DFT results

DFT-r2SCAN gives Ni4In3Sn3 [P2/c, No. 13] an enthalpy of formation of -0.12 eV/atom.
rVV10 predicts that C6H2I2N2O [P2_12_12_1, No. 19] has an enthalpy of formation of 0.09 eV/atom.
DFT-PBEsol predicts that Mn5Ni6Si [Immm] has an enthalpy of formation of -0.10 eV/atom.
r2SCAN+SOC gives MoTa2W5 [Pm, No. 6] (remark: doubtful: it includes the strain energy of another functional's geometry) an enthalpy of formation of -0.08 eV/atom.
PET-OMat-S (machine-learned potential) gives PdAuAgSn2 [P3m1, No. 156] an enthalpy of formation of -0.16 eV/atom.
DFT-HSE06 predicts that LiHg2TlSe4 [I-42m, No. 121] has an enthalpy of formation of -0.52 eV/atom.
DFT-r2SCAN gives ScTiCoZn [P4mm, No. 99] an enthalpy of formation of -0.36 eV/atom.
r2SCAN+SOC predicts that Sc5Sb4Se [I4/m] (remark: doubtful: it includes the strain energy of another functional's geometry) has an enthalpy of formation of -1.28 eV/atom.
r2SCAN+D3(BJ) gives TiNbSn2S8 [P2/m, No. 10] an enthalpy of formation of -0.93 eV/atom.
DFT (LDA) predicts that IrSeSO8 [Cm, No. 8] (remark: doubtful: it includes the strain energy of another functional's geometry) has an enthalpy of formation of -0.99 eV/atom.
DFT-PBEsol predicts that MgTa2O6 [Cmmm] has an enthalpy of formation of -2.91 eV/atom.
DFT-PBEsol predicts that Hf3AuN [Pm-3m, No. 221] has an enthalpy of formation of -1.06 eV/atom.
SevenNet-0 (machine-learned potential) predicts that Zn2SnSe4 [I-42m, No. 121] has an enthalpy of formation of -0.55 eV/atom.
LAK predicts that Sn3Si7 [Cm, No. 8] (remark: doubtful: it includes the strain energy of another functional's geometry) has an enthalpy of formation of 0.16 eV/atom.
DFT-r2SCAN gives NbRuNiSi3 [R3m, No. 160] an enthalpy of formation of -0.38 eV/atom.
r2SCAN+D3(BJ) gives Cu2In2O2SSe [P4mm, No. 99] an enthalpy of formation of -0.84 eV/atom.
DFT-HSE06 gives Cd6S5Se [P31m, No. 157] (remark: doubtful: it includes the strain energy of another functional's geometry) an enthalpy of formation of -0.74 eV/atom.
DFT-PBEsol predicts that AlB3As4 [R3m, No. 160] has an enthalpy of formation of 0.04 eV/atom.
SevenNet-l3i5 (machine-learned potential) gives FeCoAl2 [P4/mmm, No. 123] an enthalpy of formation of -0.52 eV/atom.
DFT-PBEsol predicts that Na2Cd2GeSn [P-6m2, No. 187] has an enthalpy of formation of -0.08 eV/atom.
DFT-HSE06 gives Mg2Pb3GeSn2S8 [C2/m, No. 12] an enthalpy of formation of -0.61 eV/atom.
PET-OMat-S (machine-learned potential) predicts that TaMo2CN2 [P3m1, No. 156] has an enthalpy of formation of -0.55 eV/atom.
MACE-MPA-0 (machine-learned potential) predicts that GeSi6C [R3m, No. 160] has an enthalpy of formation of 0.23 eV/atom.
DFT-r2SCAN gives ZnInAsTe [R3m, No. 160] an enthalpy of formation of -0.47 eV/atom.